HSE12s predicts that a nanosheet of Hf$_4$NbS$_{10}$ (space group C2/m, no. 12) (2 layers) has an E$_{vac}$ − E$_F$ of 5.53 eV.

DFT (r2SCAN) predicts that a (10-10) film of Zr6CuAs2 (about 13 Å thick (on the ordered crystal's own axes), with Nb for the outermost Zr) (remark: doubtful) has an E$_{vac}$ − E$_F$ of 3.69 eV.

DFT (r2SCAN) gives the (10-11) face of SrOs$_2$O$_6$ (space group P-31m, no. 162) (10.2 Å film) an E$_{vac}$ − E$_F$ of 4.52 eV.

DFT-PBEsol predicts that the (110) face of MgAuIn (space group F-43m, no. 216) (4.5 Å film) has an E$_{vac}$ − E$_F$ of 3.96 eV.

r²SCAN+rVV10 predicts that the (110) face of MgZrCo$_2$ (space group Fm-3m, no. 225) (6.5 Å film) has an E$_{vac}$ − E$_F$ of 4.19 eV.

r²SCAN+D3(BJ) gives the (100) face of YB (space group Cmcm, no. 63) (3.5 Å film) an E$_{vac}$ − E$_F$ of 2.68 eV.

DFT-PBEsol gives the (010) face of In$_2$Al (space group Fddd, no. 70) (4.8 Å film) an E$_{vac}$ − E$_F$ of 4.25 eV.

DFT (LDA) gives the (001) face of ScAu$_3$ (space group Pmmn, no. 59) (5.0 Å film) an E$_{vac}$ − E$_F$ of 4.91 eV.